Relaxed structures from a DFT study of Sn at the coincidence interface of Rh(111) with N-terminated TiN(111)

They can include metastable forms and reference structures, such as a clean host or a free molecule. Learned potentials proposed many of the starting structures, and made any amorphous part.

A periodic cell (N52Rh95SnTi39), relaxed in r2SCAN with the first 42 atoms held:
187
Lattice="10.7495 0 0 -5.3747 9.3093 0 -5.3747 3.1031 21.6533" pbc="T T T"
Ti 5.374 3.112 17.783
Ti -2.484 3.81 17.783
Ti 0.38 4.551 17.793
Ti 3.301 5.223 17.793
Ti -4.519 5.936 17.786
Ti -1.626 6.723 17.834
Ti 1.259 7.416 17.793
Ti -6.606 8.067 17.834
Ti -0.823 9.596 17.786
Ti -8.7 10.267 17.783
Ti -5.842 10.967 17.786
Ti -2.952 11.709 17.834
Ti -3.728 8.833 17.927
N 0.761 2.892 18.72
N 3.7 3.566 18.724
N -1.254 5.034 18.724
N 1.647 5.73 18.673
N -6.202 6.382 18.72
N -0.368 7.916 18.72
N 2.494 8.59 18.724
N -3.282 7.118 18.843
N -5.437 9.304 18.843
N -2.466 10.077 18.843
N -4.146 4.289 18.853
N 0.416 10.743 18.853
N -7.455 11.467 18.853
Rh -2.357 3.338 20.601
Rh 0.396 3.372 20.629
Rh 3.08 3.438 20.626
Rh -5.03 3.458 20.601
Rh -1.055 5.634 20.626
Rh -6.436 5.826 20.629
Rh -3.788 5.757 20.551
Rh -2.447 7.959 20.623
Rh 0.23 7.992 20.629
Rh -7.835 8.117 20.626
Rh -5.126 8.16 20.623
Rh -1.035 10.319 20.551
Rh -9.172 10.393 20.601
Rh -6.362 10.422 20.551
Rh -3.612 10.38 20.623
Rh 1.647 5.73 20.652
Rh 2.97 1.827 1.132
Rh 0.288 1.861 1.132
Rh 1.608 4.163 1.132
Rh -2.398 6.533 1.132
Rh 0.306 6.547 1.131
Rh 3.021 6.481 1.131
Rh 5.675 6.49 1.132
Rh -1.029 8.841 1.133
Rh 4.362 8.829 1.132
Rh 5.681 1.845 1.157
Rh 8.368 1.857 1.157
Rh 4.316 4.142 1.152
Rh -1.064 4.212 1.152
Rh 7.013 4.177 1.157
Rh -3.73 8.834 1.159
Rh 1.685 8.837 1.152
Rh -1.049 1.077 3.313
Rh 1.643 1.075 3.323
Rh 4.336 1.082 3.313
Rh 7.021 1.07 3.339
Rh -2.381 3.409 3.339
Rh 0.306 3.406 3.326
Rh 2.981 3.404 3.339
Rh 5.67 3.405 3.338
Rh -3.727 5.726 3.313
Rh -1.039 5.739 3.339
Rh 1.645 5.732 3.328
Rh 4.329 5.733 3.325
Rh -5.071 8.057 3.323
Rh -2.386 8.06 3.324
Rh 0.301 8.053 3.325
Rh 2.993 8.051 3.339
Rh -1.051 2.62 5.516
Rh 1.639 2.618 5.53
Rh 4.339 2.625 5.528
Rh 7.019 2.627 5.534
Rh -2.393 4.949 5.528
Rh 0.294 4.952 5.522
Rh 2.994 4.951 5.522
Rh 5.685 4.951 5.516
Rh -3.729 7.263 5.507
Rh -1.048 7.292 5.531
Rh 1.646 7.289 5.522
Rh 4.342 7.282 5.531
Rh -5.091 9.617 5.506
Rh -2.371 9.62 5.507
Rh 0.299 9.621 5.517
Rh 2.987 9.618 5.528
Rh 8.356 1.813 7.728
Rh 0.292 1.864 7.726
Rh 3.005 1.904 7.731
Rh 5.644 1.879 7.728
Rh -3.693 4.195 7.729
Rh -1.02 4.157 7.71
Rh 1.648 4.186 7.709
Rh 4.341 4.214 7.71
Rh -2.351 6.467 7.732
Rh 0.303 6.502 7.709
Rh 2.982 6.508 7.709
Rh 5.672 6.495 7.727
Rh -1.029 8.836 7.726
Rh 1.612 8.827 7.712
Rh 4.28 8.825 7.731
Sn -3.73 8.836 7.776
Rh -2.333 3.301 9.894
Rh 0.375 3.353 9.903
Rh 3.057 3.473 9.902
Rh 5.737 3.503 9.893
Rh -1.017 5.638 9.903
Rh 1.645 5.731 9.87
Rh 4.34 5.821 9.903
Rh 0.219 8.02 9.904
Rh 2.893 8.084 9.902
Rh 1.527 10.393 9.896
Rh -3.668 5.698 9.959
Rh -2.397 7.987 9.98
Rh -5.133 8.107 9.98
Rh -6.478 10.351 9.953
Rh -3.662 10.412 9.982
Rh -1.046 10.455 9.953
N -2.021 2.159 11.682
N -4.177 4.341 11.681
N -3.32 7.175 11.683
N -5.369 9.31 11.684
N -2.495 10.017 11.683
N 0.388 10.693 11.683
N 0.795 2.873 11.805
N 3.663 3.542 11.807
N -1.257 5.08 11.808
N 4.546 6.423 11.806
N -0.402 7.898 11.806
N 2.534 8.572 11.808
N 1.646 5.731 11.852
Ti 7.021 2.628 12.595
Ti 4.116 1.86 12.734
Ti -0.852 3.395 12.692
Ti 2.032 4.043 12.731
Ti 4.918 4.736 12.691
Ti -2.94 5.526 12.735
Ti -0.008 6.24 12.732
Ti 2.914 6.91 12.732
Ti 0.871 9.064 12.692
Ti -6.987 9.806 12.734
Ti -4.971 7.648 12.756
Ti -2.082 8.351 12.757
Ti -4.135 10.502 12.756
N 5.376 3.101 14.026
N -2.496 3.817 14.026
N 2.061 10.276 14.027
N 2.47 2.377 14.074
N 0.401 4.536 14.091
N 3.303 5.249 14.091
N -4.55 5.976 14.062
N -1.669 6.694 14.074
N 1.235 7.405 14.091
N -6.61 8.12 14.074
N -3.728 8.833 14.073
N -0.843 9.551 14.062
N -5.791 10.974 14.062
Ti -4.146 4.282 15.234
Ti 0.422 10.748 15.234
Ti -7.461 11.472 15.234
Ti 0.798 2.85 15.268
Ti 3.718 3.553 15.261
Ti -1.274 5.026 15.261
Ti 1.647 5.73 15.264
Ti -6.184 6.434 15.267
Ti -3.309 7.179 15.295
Ti -0.423 7.907 15.267
Ti 2.496 8.613 15.26
Ti -5.37 9.297 15.295
Ti -2.504 10.024 15.296
N 2.058 4.055 16.437
N -0.011 6.212 16.437
N 2.892 6.925 16.437
N -3.728 2.627 16.461
N -0.848 3.34 16.455
N 4.963 4.766 16.455
N -2.907 5.483 16.468
N -4.961 7.644 16.503
N -2.081 8.36 16.503
N 0.823 9.085 16.455
N -7.041 9.798 16.467
N -4.143 10.495 16.503
N -1.238 11.22 16.468

A periodic cell (N52Rh95SnTi39), relaxed in r2SCAN with the first 42 atoms held:
187
Lattice="10.7495 0 0 -5.3747 9.3093 0 -5.3747 3.1031 21.6533" pbc="T T T"
Ti 5.374 3.112 17.783
Ti -2.484 3.81 17.783
Ti 0.38 4.551 17.793
Ti 3.301 5.223 17.793
Ti -4.519 5.936 17.786
Ti -1.626 6.723 17.834
Ti 1.259 7.416 17.793
Ti -6.606 8.067 17.834
Ti -0.823 9.596 17.786
Ti -8.7 10.267 17.783
Ti -5.842 10.967 17.786
Ti -2.952 11.709 17.834
Ti -3.728 8.833 17.927
N 0.761 2.892 18.72
N 3.7 3.566 18.724
N -1.254 5.034 18.724
N 1.647 5.73 18.673
N -6.202 6.382 18.72
N -0.368 7.916 18.72
N 2.494 8.59 18.724
N -3.282 7.118 18.843
N -5.437 9.304 18.843
N -2.466 10.077 18.843
N -4.146 4.289 18.853
N 0.416 10.743 18.853
N -7.455 11.467 18.853
Rh -2.357 3.338 20.601
Rh 0.396 3.372 20.629
Rh 3.08 3.438 20.626
Rh -5.03 3.458 20.601
Rh -1.055 5.634 20.626
Rh -6.436 5.826 20.629
Rh -3.788 5.757 20.551
Rh -2.447 7.959 20.623
Rh 0.23 7.992 20.629
Rh -7.835 8.117 20.626
Rh -5.126 8.16 20.623
Rh -1.035 10.319 20.551
Rh -9.172 10.393 20.601
Rh -6.362 10.422 20.551
Rh -3.612 10.38 20.623
Rh 1.647 5.73 20.652
Rh 2.967 1.828 1.136
Rh 0.28 1.858 1.133
Rh 4.31 4.143 1.149
Rh 1.603 4.165 1.127
Rh -2.405 6.533 1.136
Rh 0.302 6.55 1.129
Rh 3.016 6.484 1.132
Rh 5.669 6.491 1.135
Rh -1.033 8.844 1.133
Rh 4.355 8.832 1.136
Rh 5.677 1.845 1.154
Rh 8.36 1.857 1.157
Rh -1.071 4.21 1.152
Rh 7.005 4.176 1.157
Rh -3.737 8.836 1.152
Rh 1.68 8.84 1.153
Rh -1.052 1.073 3.334
Rh 1.632 1.079 3.32
Rh 4.316 1.081 3.329
Rh 7.01 1.073 3.343
Rh -2.393 3.41 3.339
Rh 0.285 3.414 3.306
Rh 2.971 3.409 3.332
Rh 5.67 3.413 3.321
Rh -3.735 5.739 3.331
Rh -1.049 5.741 3.334
Rh 1.636 5.734 3.328
Rh 4.32 5.736 3.325
Rh -5.082 8.06 3.325
Rh -2.396 8.055 3.307
Rh 0.291 8.057 3.325
Rh 2.982 8.053 3.339
Rh -1.062 2.627 5.516
Rh 1.606 2.638 5.496
Rh 4.338 2.641 5.505
Rh 7.006 2.634 5.529
Rh -2.404 4.955 5.534
Rh 0.277 4.955 5.512
Rh 2.98 4.954 5.523
Rh 5.674 4.958 5.514
Rh -3.741 7.283 5.526
Rh -1.063 7.288 5.518
Rh 1.627 7.291 5.521
Rh 4.324 7.283 5.53
Rh -5.088 9.612 5.537
Rh -2.406 9.597 5.506
Rh 0.278 9.624 5.526
Rh 2.973 9.619 5.538
Rh 0.249 1.83 7.73
Rh 8.336 1.815 7.732
Rh 5.666 1.876 7.741
Rh -1.039 4.154 7.706
Rh 1.613 4.225 7.707
Rh 7.033 4.199 7.73
Rh 4.349 4.261 7.716
Rh -2.391 6.502 7.72
Rh 0.28 6.509 7.704
Rh 2.963 6.526 7.708
Rh 5.673 6.538 7.726
Rh -3.769 8.803 7.708
Rh -1.072 8.807 7.729
Rh 1.587 8.837 7.716
Rh 4.296 8.831 7.73
Sn 2.97 1.879 7.768
Rh -2.363 3.31 9.887
Rh 0.362 3.352 9.895
Rh 3.039 3.537 9.94
Rh 5.706 3.507 9.898
Rh -1.042 5.638 9.885
Rh 1.625 5.753 9.872
Rh 4.33 5.848 9.901
Rh -2.455 7.995 9.922
Rh 0.193 8.023 9.906
Rh -5.131 8.135 9.93
Rh 2.878 8.101 9.891
Rh 1.492 10.393 9.929
Rh -3.689 5.699 9.962
Rh -6.503 10.365 9.979
Rh -3.716 10.365 9.959
Rh -1.09 10.407 10.026
N -2.007 2.154 11.677
N -4.167 4.342 11.685
N -3.304 7.175 11.679
N -5.374 9.293 11.691
N -2.485 10.032 11.668
N 0.409 10.701 11.709
N 0.812 2.866 11.794
N 3.68 3.537 11.824
N -1.246 5.081 11.801
N 4.554 6.425 11.807
N -0.396 7.898 11.809
N 2.54 8.569 11.809
N 1.652 5.727 11.853
Ti 7.039 2.631 12.603
Ti -0.836 3.395 12.684
Ti 2.042 4.041 12.737
Ti 4.931 4.738 12.694
Ti -2.927 5.527 12.733
Ti -0.001 6.238 12.731
Ti 2.916 6.908 12.731
Ti -4.966 7.648 12.745
Ti -2.071 8.35 12.74
Ti 0.884 9.064 12.704
Ti -6.98 9.801 12.743
Ti -4.121 10.501 12.749
Ti 4.129 1.867 12.757
N 5.383 3.101 14.032
N -2.486 3.816 14.023
N 2.07 10.275 14.032
N 2.475 2.375 14.076
N 0.407 4.535 14.087
N 3.31 5.249 14.092
N -4.542 5.976 14.061
N -1.664 6.693 14.071
N 1.242 7.404 14.091
N -6.604 8.119 14.076
N -3.721 8.833 14.067
N -0.837 9.549 14.065
N -5.783 10.972 14.058
Ti -4.14 4.282 15.236
Ti 0.429 10.748 15.242
Ti -7.456 11.472 15.234
Ti 0.803 2.847 15.266
Ti 3.722 3.555 15.265
Ti -1.269 5.023 15.26
Ti 1.649 5.73 15.263
Ti -6.178 6.434 15.267
Ti -3.305 7.179 15.292
Ti -0.421 7.906 15.266
Ti 2.501 8.611 15.264
Ti -5.365 9.297 15.296
Ti -2.499 10.023 15.295
N 2.061 4.055 16.437
N -0.008 6.211 16.436
N 2.895 6.924 16.437
N -3.724 2.627 16.463
N -0.844 3.34 16.454
N 4.967 4.767 16.456
N -2.903 5.483 16.467
N -4.957 7.644 16.503
N -2.079 8.359 16.502
N 0.826 9.083 16.456
N -7.037 9.797 16.468
N -4.139 10.494 16.503
N -1.235 11.219 16.47

A periodic cell (N52Rh95SnTi39), relaxed in r2SCAN with the first 42 atoms held:
187
Lattice="10.7495 0 0 -5.3747 9.3093 0 -5.3747 3.1031 21.6533" pbc="T T T"
Ti 5.374 3.112 17.783
Ti -2.484 3.81 17.783
Ti 0.38 4.551 17.793
Ti 3.301 5.223 17.793
Ti -4.519 5.936 17.786
Ti -1.626 6.723 17.834
Ti 1.259 7.416 17.793
Ti -6.606 8.067 17.834
Ti -0.823 9.596 17.786
Ti -8.7 10.267 17.783
Ti -5.842 10.967 17.786
Ti -2.952 11.709 17.834
Ti -3.728 8.833 17.927
N 0.761 2.892 18.72
N 3.7 3.566 18.724
N -1.254 5.034 18.724
N 1.647 5.73 18.673
N -6.202 6.382 18.72
N -0.368 7.916 18.72
N 2.494 8.59 18.724
N -3.282 7.118 18.843
N -5.437 9.304 18.843
N -2.466 10.077 18.843
N -4.146 4.289 18.853
N 0.416 10.743 18.853
N -7.455 11.467 18.853
Rh -2.357 3.338 20.601
Rh 0.396 3.372 20.629
Rh 3.08 3.438 20.626
Rh -5.03 3.458 20.601
Rh -1.055 5.634 20.626
Rh -6.436 5.826 20.629
Rh -3.788 5.757 20.551
Rh -2.447 7.959 20.623
Rh 0.23 7.992 20.629
Rh -7.835 8.117 20.626
Rh -5.126 8.16 20.623
Rh -1.035 10.319 20.551
Rh -9.172 10.393 20.601
Rh -6.362 10.422 20.551
Rh -3.612 10.38 20.623
Rh 1.647 5.73 20.652
Rh 2.972 1.828 1.131
Rh 0.287 1.861 1.136
Rh 4.32 4.146 1.149
Rh 1.612 4.164 1.134
Rh -2.401 6.535 1.135
Rh 3.024 6.487 1.13
Rh 5.677 6.493 1.137
Rh 0.305 6.551 1.131
Rh -1.03 8.846 1.132
Rh 1.687 8.844 1.148
Rh 4.363 8.835 1.137
Rh 5.683 1.849 1.156
Rh 8.369 1.861 1.153
Rh -1.066 4.213 1.153
Rh 7.013 4.179 1.154
Rh -3.73 8.837 1.158
Rh -1.039 1.078 3.333
Rh 1.646 1.083 3.326
Rh 4.329 1.083 3.325
Rh 7.023 1.079 3.336
Rh -2.373 3.419 3.325
Rh 0.306 3.413 3.326
Rh 2.973 3.417 3.319
Rh 5.673 3.413 3.336
Rh -3.725 5.743 3.334
Rh -1.038 5.743 3.338
Rh 1.645 5.741 3.325
Rh 4.331 5.74 3.327
Rh -5.07 8.064 3.327
Rh -2.384 8.068 3.326
Rh 0.303 8.053 3.306
Rh 2.993 8.059 3.337
Rh -1.042 2.636 5.516
Rh 1.642 2.636 5.525
Rh 4.314 2.647 5.497
Rh 7.039 2.649 5.509
Rh -2.384 4.965 5.531
Rh 0.3 4.96 5.523
Rh 2.99 4.962 5.514
Rh 5.684 4.96 5.527
Rh -3.725 7.294 5.535
Rh -1.04 7.296 5.522
Rh 1.643 7.293 5.513
Rh 4.338 7.29 5.529
Rh -5.072 9.619 5.537
Rh -2.383 9.624 5.538
Rh 0.302 9.607 5.495
Rh 2.99 9.628 5.536
Rh 0.314 1.836 7.73
Rh 8.41 1.83 7.734
Rh 2.951 1.878 7.734
Rh -1.013 4.163 7.709
Rh 1.656 4.196 7.707
Rh -3.671 4.254 7.743
Rh 4.331 4.26 7.718
Rh -2.365 6.52 7.722
Rh 0.302 6.513 7.705
Rh 2.985 6.528 7.707
Rh -5.056 6.551 7.726
Rh -3.728 8.849 7.707
Rh -1.082 8.816 7.728
Rh 1.632 8.805 7.708
Rh 4.321 8.837 7.728
Sn 5.665 1.891 7.767
Rh -2.341 3.332 9.892
Rh 0.376 3.356 9.895
Rh 3.065 3.477 9.891
Rh -1.018 5.651 9.892
Rh 1.648 5.743 9.866
Rh 4.345 5.857 9.896
Rh -2.418 8.031 9.925
Rh 0.219 8.037 9.9
Rh -5.104 8.149 9.916
Rh 2.9 8.106 9.9
Rh -3.662 10.39 9.936
Rh 5.733 3.592 9.976
Rh -3.663 5.772 9.953
Rh -6.476 10.372 9.988
Rh -1.052 10.442 10.027
Rh 1.547 10.408 9.954
N -2.019 2.149 11.682
N -4.165 4.327 11.724
N -3.311 7.163 11.67
N -5.377 9.296 11.68
N -2.518 10.018 11.695
N 0.368 10.684 11.683
N 0.797 2.868 11.797
N 3.665 3.536 11.804
N -1.257 5.075 11.799
N 1.646 5.726 11.848
N 4.548 6.415 11.809
N -0.411 7.891 11.8
N 2.534 8.557 11.811
Ti 7.015 2.613 12.6
Ti -0.853 3.389 12.685
Ti 2.033 4.041 12.727
Ti 4.915 4.728 12.704
Ti -2.939 5.516 12.74
Ti -0.011 6.234 12.727
Ti 2.912 6.901 12.733
Ti -4.975 7.643 12.741
Ti -2.091 8.346 12.744
Ti 0.866 9.053 12.689
Ti -6.991 9.794 12.744
Ti -4.141 10.5 12.749
Ti 4.107 1.861 12.757
N 5.371 3.093 14.033
N -2.494 3.811 14.028
N 2.058 10.27 14.024
N 2.467 2.374 14.074
N 0.4 4.532 14.087
N 3.302 5.243 14.091
N -4.55 5.973 14.063
N -1.669 6.689 14.073
N 1.234 7.4 14.089
N -6.609 8.116 14.073
N -3.731 8.827 14.07
N -0.846 9.544 14.063
N -5.794 10.969 14.062
Ti -4.147 4.277 15.238
Ti 0.422 10.743 15.238
Ti -7.462 11.469 15.235
Ti 0.796 2.846 15.266
Ti 3.715 3.55 15.265
Ti -1.272 5.02 15.262
Ti 1.645 5.727 15.262
Ti -6.184 6.434 15.266
Ti -3.31 7.173 15.292
Ti -0.426 7.904 15.265
Ti 2.494 8.608 15.262
Ti -5.371 9.294 15.293
Ti -2.507 10.019 15.297
N 2.056 4.053 16.437
N -0.012 6.209 16.436
N 2.891 6.922 16.437
N -3.729 2.625 16.463
N -0.848 3.338 16.455
N 4.962 4.764 16.455
N -2.907 5.481 16.467
N -4.962 7.642 16.502
N -2.083 8.357 16.503
N 0.823 9.081 16.455
N -7.042 9.795 16.467
N -4.144 10.493 16.503
N -1.239 11.217 16.469

A periodic cell (N52Rh95SnTi39), relaxed in r2SCAN with the first 42 atoms held:
187
Lattice="10.7495 0 0 -5.3747 9.3093 0 -5.3747 3.1031 21.6533" pbc="T T T"
Ti 5.374 3.112 17.783
Ti -2.484 3.81 17.783
Ti 0.38 4.551 17.793
Ti 3.301 5.223 17.793
Ti -4.519 5.936 17.786
Ti -1.626 6.723 17.834
Ti 1.259 7.416 17.793
Ti -6.606 8.067 17.834
Ti -0.823 9.596 17.786
Ti -8.7 10.267 17.783
Ti -5.842 10.967 17.786
Ti -2.952 11.709 17.834
Ti -3.728 8.833 17.927
N 0.761 2.892 18.72
N 3.7 3.566 18.724
N -1.254 5.034 18.724
N 1.647 5.73 18.673
N -6.202 6.382 18.72
N -0.368 7.916 18.72
N 2.494 8.59 18.724
N -3.282 7.118 18.843
N -5.437 9.304 18.843
N -2.466 10.077 18.843
N -4.146 4.289 18.853
N 0.416 10.743 18.853
N -7.455 11.467 18.853
Rh -2.357 3.338 20.601
Rh 0.396 3.372 20.629
Rh 3.08 3.438 20.626
Rh -5.03 3.458 20.601
Rh -1.055 5.634 20.626
Rh -6.436 5.826 20.629
Rh -3.788 5.757 20.551
Rh -2.447 7.959 20.623
Rh 0.23 7.992 20.629
Rh -7.835 8.117 20.626
Rh -5.126 8.16 20.623
Rh -1.035 10.319 20.551
Rh -9.172 10.393 20.601
Rh -6.362 10.422 20.551
Rh -3.612 10.38 20.623
Rh 1.647 5.73 20.652
Rh 2.975 1.825 1.131
Rh 0.289 1.855 1.136
Rh 1.612 4.16 1.13
Rh -2.4 6.53 1.132
Rh 0.308 6.545 1.126
Rh 3.024 6.478 1.131
Rh 5.677 6.486 1.136
Rh -1.027 8.84 1.138
Rh 1.686 8.835 1.15
Rh 4.363 8.826 1.135
Rh 5.682 1.845 1.153
Rh 8.367 1.854 1.157
Rh 4.319 4.138 1.153
Rh -1.065 4.208 1.153
Rh 7.013 4.173 1.156
Rh -3.729 8.829 1.153
Rh -1.039 1.066 3.329
Rh 1.638 1.077 3.307
Rh 4.33 1.074 3.328
Rh 7.03 1.071 3.323
Rh -2.38 3.403 3.34
Rh 0.308 3.402 3.323
Rh 2.984 3.4 3.337
Rh 5.674 3.402 3.342
Rh -3.722 5.732 3.333
Rh -1.037 5.723 3.317
Rh 1.647 5.727 3.326
Rh 4.332 5.73 3.325
Rh 0.305 8.05 3.321
Rh 2.994 8.047 3.338
Rh -5.068 8.053 3.326
Rh -2.382 8.056 3.322
Rh -1.043 2.616 5.523
Rh 1.64 2.618 5.521
Rh 4.338 2.618 5.537
Rh 7.026 2.622 5.527
Rh -2.385 4.946 5.528
Rh 0.297 4.943 5.511
Rh 2.996 4.947 5.521
Rh 5.688 4.949 5.524
Rh -3.72 7.281 5.54
Rh -1.039 7.261 5.501
Rh 1.647 7.283 5.521
Rh 4.344 7.278 5.531
Rh -5.072 9.607 5.526
Rh -2.403 9.614 5.503
Rh 0.318 9.618 5.499
Rh 2.994 9.614 5.526
Rh 0.32 1.825 7.722
Rh 8.367 1.807 7.728
Rh 2.977 1.903 7.732
Rh 5.671 1.914 7.737
Rh -1.015 4.144 7.707
Rh -3.69 4.186 7.728
Rh 1.655 4.183 7.706
Rh 4.348 4.217 7.713
Rh -2.384 6.46 7.734
Rh 0.322 6.458 7.705
Rh 2.991 6.504 7.707
Rh 5.697 6.524 7.731
Rh -3.759 8.83 7.715
Rh 1.658 8.822 7.707
Rh 4.327 8.819 7.722
Sn -1.051 8.851 7.777
Rh -2.33 3.289 9.899
Rh 0.379 3.339 9.89
Rh 3.062 3.476 9.9
Rh 5.738 3.495 9.911
Rh -1.022 5.634 9.893
Rh 1.654 5.722 9.874
Rh 4.352 5.819 9.896
Rh 0.246 7.998 9.947
Rh -5.109 8.117 9.93
Rh 2.907 8.076 9.899
Rh -3.665 10.368 9.915
Rh 1.533 10.374 9.89
Rh -3.675 5.676 9.957
Rh -2.471 7.967 9.978
Rh -6.466 10.343 9.953
Rh -1.053 10.483 10.037
N -2.025 2.162 11.684
N -4.176 4.345 11.685
N -3.316 7.173 11.715
N -5.377 9.301 11.674
N -2.498 10.03 11.675
N 0.383 10.693 11.689
N 0.795 2.873 11.797
N 3.658 3.547 11.81
N -1.259 5.082 11.806
N 4.544 6.428 11.8
N -0.423 7.9 11.818
N 2.53 8.573 11.802
N 1.643 5.731 11.852
Ti 7.016 2.628 12.595
Ti -0.853 3.396 12.687
Ti 2.03 4.046 12.732
Ti 4.915 4.74 12.691
Ti -2.942 5.523 12.744
Ti -0.013 6.24 12.731
Ti 2.909 6.913 12.732
Ti -4.975 7.649 12.749
Ti 0.867 9.063 12.694
Ti -6.993 9.807 12.733
Ti -4.135 10.505 12.738
Ti 4.109 1.871 12.76
Ti -2.087 8.352 12.761
N 5.372 3.103 14.026
N -2.498 3.816 14.027
N 2.058 10.276 14.025
N 2.467 2.378 14.073
N 0.398 4.537 14.089
N 3.302 5.251 14.09
N -4.552 5.977 14.065
N -1.671 6.695 14.08
N 1.234 7.406 14.09
N -6.613 8.122 14.073
N -3.733 8.838 14.071
N -0.845 9.553 14.067
N -5.793 10.975 14.057
Ti -4.149 4.281 15.236
Ti 0.422 10.749 15.237
Ti -7.462 11.473 15.233
Ti 0.798 2.848 15.264
Ti 3.716 3.558 15.264
Ti -1.274 5.026 15.263
Ti 1.645 5.732 15.263
Ti -6.186 6.438 15.266
Ti -3.313 7.181 15.298
Ti -0.425 7.91 15.269
Ti 2.494 8.615 15.261
Ti -5.373 9.3 15.293
Ti -2.507 10.026 15.296
N 2.056 4.056 16.437
N -0.011 6.212 16.437
N 2.891 6.926 16.436
N -3.728 2.628 16.462
N -0.848 3.34 16.454
N 4.961 4.768 16.455
N -2.908 5.484 16.468
N -4.962 7.645 16.503
N -2.084 8.361 16.503
N 0.823 9.085 16.456
N -7.042 9.798 16.467
N -4.144 10.496 16.502
N -1.24 11.221 16.469
